Simulation summary

ωB97X-D3(BJ) gives vapor-phase SiCl2 insertion into a bond of WO2Cl2 producing WO2(SiCl3)Cl a W-Cl distance (reacting bond in the first reactant) of 2.25 Å, a W-Cl Mayer bond order (reacting bond in the first reactant) of 1.09 and a Hirshfeld charge on the W in the first reactant of 0.78 e. ωB97X-D3(BJ) gives the pre-reaction complex in the gas-phase reaction of WCl5 with cyclo[CH2SiH2CH2SiH2] to give W(CH2SiH2CH2SiH2Cl)Cl4 (doublet; second reactant: a molecular model of a carbosilane ring of two Si; surface modeled: a low-k organosilicate) a W-Cl distance (bond that the reaction breaks) of 2.33 Å, a W-Cl Mayer bond order (bond that the reaction breaks) of 1.01, a Si-C distance (bond that the reaction breaks) of 1.86 Å, a Si-C Mayer bond order (bond that the reaction breaks) of 1.08, a W-C distance (bond that the reaction forms) of 4.07 Å and a W-C Mayer bond order (bond that the reaction forms) of 0.00.